Computed values

Calculations on vanadium substituting for Al in alpha-Al2O3 (space group No. 167) (charge -1, 3 unpaired electrons) with r2SCAN yield a displacement of V from the lattice site of 0.00 Å.